[r2SCAN] Sc₃Am(BO₃)₄ (space group C2): energy above hull = 6 meV/atom, cohesive energy = 6.87 eV/atom, density = 4.65 g/cm³, formation energy with spin-orbit coupling = -3.214 eV/atom
[r2SCAN+U] Fe3(PO4)2·4H2O (space group P21/c): elastic constant (C11) = 104 GPa, elastic constant (C12) = 56.4 GPa, elastic constant (C13) = 45.8 GPa, elastic constant (C22) = 106 GPa, elastic constant (C23) = 55.9 GPa, elastic constant (C33) = 149 GPa
[r2SCAN] V₅RhPd₄ (space group P4/mmm): states at the Fermi level = 0.80 per eV per atom
[r2SCAN] Ag₄InAl₂ (space group P3m1): plasma frequency = 6.22 eV, rms Fermi velocity = 9.93 ×10⁵ m/s, resistivity times mean free path = 13.6 ×10⁻¹⁶ Ω m², lowest plasma frequency = 5.60 eV, highest plasma frequency = 6.51 eV, resistivity times mean free path along best axis = 11.9 ×10⁻¹⁶ Ω m²